When the (110) GaGe₂Sb surface (I-42d, tetragonal) (10.4 Å film) is calculated with PBEsol+D3(BJ), the electronic density of states near the Fermi level (within about 0.2 eV) is 0.170 states/eV per atom.
We ran r2SCAN+SOC on the (110) surface of orthorhombic PtSi (Pnma) (9.1 Å film) and found that its electronic density of states near the Fermi level (within about 0.2 eV) is 0.295 states/eV per atom.
We ran SCAN+rVV10 on IrCoGe2 (Fm-3m) and found that its electronic density of states near the Fermi level (within about 0.2 eV) is 0.301 states/eV per atom, its mean magnitude of the group velocity on the Fermi surface is 7.956 10⁵ m/s, its spin polarisation in the vicinity of the Fermi level is 30.66 % and its largest on-site spin moment is 1.597 Bohr magnetons.
When Mn₂Fe₃Ni₂ (C2/m, monoclinic) is calculated with PBEsol (remark: not the ground state; doubtful), the electronic density of states near the Fermi level (within about 0.2 eV) is 1.382 states/eV per atom, the spin polarisation in the vicinity of the Fermi level is 0.13 % and the largest on-site spin moment is 1.310 Bohr magnetons.
When B3NPAs (Cm) is calculated with optB88-vdW, the electronic density of states near the Fermi level (within about 0.2 eV) is 0.080 states/eV per atom.
We ran r2SCAN on the (110) surface of Ta3MnRu2 (P4/mmm) (6.4 Å film) and found that its electronic density of states near the Fermi level (within about 0.2 eV) is 0.768 states/eV per atom.
When the (100) Ir₈Rh surface (I4/mmm, tetragonal) (8.1 Å film) is calculated with HSE06, the electronic density of states near the Fermi level (within about 0.2 eV) is 0.897 states/eV per atom.
We ran r2SCAN+SOC on the (001) surface of LaIr4B4 (P42/n) (4.0 Å film) and found that its electronic density of states near the Fermi level (within about 0.2 eV) is 0.395 states/eV per atom.